Task: estimate the PET-MAD-S 1.6 (machine-learned potential) result for K2PdBr3Cl (Amm2).
Answer: energy of mixing from K2PdBr4 and K2PdCl4 in the P4/mmm structure -0.293 meV/atom

Q: What does HSE give for K2PdBrCl3 (Amm2) (remark: doubtful: it includes the strain energy of another functional's geometry)?
A: The energy of mixing from K2PdBr4 and K2PdCl4 in the P4/mmm structure is 1.358 meV/atom.